Computed values

formula  symmetry  functional  remark  ratio of bulk to shear moduli (K/G)  longitudinal speed of sound [km/s]  transverse acoustic velocity [km/s]  mean sound speed [km/s]  Debye temperature [K]  minimum lattice thermal conductivity [W/(m K)]
La2Ag  P4/mmm  r²SCAN  metallic, and in good metals electrons carry most of the heat  2.10  2.90  1.56  1.75  166  0.34